DFT results

Crystal	Symmetry	System	Theory	Remark	Surface energy [J/m²]
Ga31O45(BO3)	P1	(110) surface	r2SCAN meta-GGA	-	1.34
tetragonal Ta2Te(001) slab	#129	-	r²SCAN+rVV10	-	0.26
tetragonal La2MgSi2(100) slab	#127	-	r2SCAN meta-GGA	-	1.18
orthorhombic Zr3O3N2(100) slab	#63	-	r2SCAN meta-GGA	-	1.21
hexagonal Na3Ca3AlSb4(21-30) slab	#186	-	r²SCAN+rVV10	-	0.57
hexagonal RbZnP(11-28) slab	#194	-	r2SCAN meta-GGA	-	0.47
hexagonal LiSrP(10-10) slab	#194	-	r2SCAN meta-GGA	-	0.69
tetragonal Pt3Cd2(121) slab	#83	-	r2SCAN meta-GGA	-	1.23
cubic Laves phase HfFe2(311) slab	-	-	r2SCAN meta-GGA	-	2.61
Fe5Pt	Cmmm	(041) surface	r2SCAN meta-GGA	-	2.45
triclinic Ta3Ni7(2-21) slab	#2	ISPIN = 1	r2SCAN meta-GGA	-	2.79
orthorhombic YPtZn(112) slab	#62	-	r2SCAN meta-GGA	-	1.32
tetragonal Sr3Zn(110) slab	#123	-	r²SCAN+rVV10	-	0.52
rhombohedral PdAu6(20-25) slab	#166	-	DFT (PBEsol)	-	1.33
hexagonal K2Ni12As7(11-20) slab	#174	ISPIN = 1	DFT (PBEsol)	perhaps lowered by a distortion	0.86
Hf2Ti3Ge4	Pnma	(121) surface	r2SCAN meta-GGA	-	1.90
tetragonal RaY2O2(001) slab	#139	-	r²SCAN+rVV10	-	0.58
rhombohedral Pd2AgAu(10-14) slab	#160	-	r2SCAN meta-GGA	-	1.20
cubic Hf7NbN8(100) slab	#225	-	r2SCAN meta-GGA	-	1.62
monoclinic Mg7Pd2Ga2(401) slab	#12	-	r2SCAN meta-GGA	-	0.82
trigonal Na3BrCl2(21-32) slab	#164	-	r2SCAN meta-GGA	-	0.29
Ti2Ni3Si	P63/mmc	(11-20) surface, no spin	DFT (PBEsol)	-	2.53
Cd2InSb5	C2/m	(110) surface	r²SCAN+rVV10	perhaps lowered by a distortion	0.42
trigonal Mg4Ti2C(0001) slab	#164	-	r2SCAN meta-GGA	-	0.79
rhombohedral Zr3N2(01-12) slab	#167	-	r²SCAN+rVV10	-	2.26
trigonal TiCr3Al2C2(01-11) slab	#156	-	r2SCAN meta-GGA	-	2.09
L12 TiZn3	Pm-3m	(211) surface	r2SCAN meta-GGA	-	1.69
monoclinic SbAsTe3(40-1) slab	#12	-	r²SCAN+rVV10	-	0.28
L12 YPd3(221) slab	-	-	DFT (PBEsol)	-	1.76
tetragonal Ta5As4(110) slab	#87	-	r2SCAN meta-GGA	-	1.05
tetragonal LiTaTeO6(102) slab	#113	-	r²SCAN+rVV10	-	0.83
GGG (Gd3Ga5O12)	-	(110) surface	r2SCAN meta-GGA	-	1.87